Calculated properties

Calculations on CoNi2Al4 (space group C2/m) with r2SCAN-L yield an electronic DOS in a window of about ±0.4 eV centered on the Fermi energy of 0.271 states/eV per atom.
With r2SCAN+D3(BJ), we obtain for the neutral As self-interstitial in Ga9NAs8 (space group P31m) (cell size N_atoms = 36) a total spin moment ms of the cell of 1 Bohr magnetons and a largest atomic spin magnetic moment of 0.159 Bohr magnetons.
Calculations on Cr substituting for Co in Cu2CoSiO5 (space group C2/m) (1 in 4) with r2SCAN+rVV10 (remark: doubtful: it includes the strain energy of another functional's geometry) yield a substitution energy of -2.2 eV.
Calculations on a substitutional Co impurity at the Al site in AgCdAlTe3 (silver cadmium aluminum telluride) (space group Cm) (sublattice concentration 1/6) with HSE06+SOC yield a largest atomic spin magnetic moment of 2.449 Bohr magnetons and a maximum magnitude of the site-projected orbital moment of 0.244 Bohr magnetons.
With N12-SX, we obtain for a substitutional I impurity at the Br site (next to 2 Lu) in a sheet of LuScS2Br2 (sublattice concentration 1/12) (remark: doubtful) an EA of 3.9 eV.
With r2SCAN+SOC, we obtain for a neutral Al vacancy defect (site 2 of 3) in intermetallic Hf2CoAl8 (space group P4/mmm) (33-atom cell, μi = μi(pure element)) (remark: doubtful: it includes the strain energy of another functional's geometry) a ΔEf of 1.6 eV.
Calculations on In4AlP3Sb2 (space group Imm2) with r2SCAN meta-GGA yield a heat of formation of -0.3 eV/atom.
Calculations on the (110) surface of full-Heusler HfNi2Sn (space group Fm-3m) (4.4 Å film) with r2SCAN+rVV10 yield an electronic DOS in a window of about ±0.2 eV centered on the Fermi energy of 0.727 states/eV per atom.
Calculations on the (010) surface of Y3RhNi (space group P21/m) (3.9 Å film) with HISS (remark: doubtful: it includes the strain energy of another functional's geometry) yield a surface energy σ of 1.0 J/m^2.
Calculations on a (11-20)-oriented slab of Gd2O3 (gadolinia) (approximately 7 Å thick, with La on the outermost Gd sites) with HSE06 hybrid DFT yield a calculated band gap of 3.6 eV.
Calculations on the (110) face of intermetallic SrCaAg2 (space group P4/mmm) (thickness t = 8.0 Å) with r2SCAN+D3(BJ)-ATM yield a surface energy σ of 0.7 J/m^2.
Calculations on the (110) face of SrCu3Ge2 (strontium copper germanide) (space group C2/m) (thickness t = 3.9 Å) with WC (remark: doubtful: it includes the strain energy of another functional's geometry) yield a surface energy σ of 1.3 J/m^2.
Calculations on the (110) face of intermetallic Ag3CuAl3 (space group I4mm) (thickness t = 4.2 Å) with HISS yield a calculated band gap of 0.0 eV.
Calculations on the (100) face of HfGeSi2O8 (space group Cmm2) (thickness t = 9.2 Å) with SevenNet-0 (machine-learned potential) yield a surface energy σ of 0.9 J/m^2.
With rVV10, we obtain for CoPt3Se6 (cobalt platinum selenide) (space group R-3) an electronic DOS in a window of about ±0.4 eV centered on the Fermi energy of 0.495 states/eV per atom.
Calculations on Cd3Al2GaBi3Te3 (space group Cm) with r2SCAN meta-GGA yield an incompressibility of 41 GPa.